Calculated properties

an isolated pair of neutral Al and Pt atoms, lowest electronic state found, relative to the separate atoms | scalar-relativistic MP2 (remark: not checked against measurements; lacks spin-orbit coupling, which matters here) | interatomic potential at 1.5 Å 7.514 eV | interatomic potential at 1.6 Å 2.607 eV | interatomic potential at 1.8 Å -2.554 eV | interatomic potential at 2 Å -4.339 eV
Zn + Cd system (two neutral atoms in free space), pair energy minus the sum of the isolated-atom energies, lowest state found | scalar-relativistic LDA (remark: not checked against measurements) | interatomic potential at 0.35 Å 5990.6 eV | interatomic potential at 0.4 Å 4176.7 eV | interatomic potential at 0.45 Å 3013.4 eV | interatomic potential at 0.5 Å 2153.8 eV | interatomic potential at 0.6 Å 1139.6 eV | interatomic potential at 0.7 Å 656.4 eV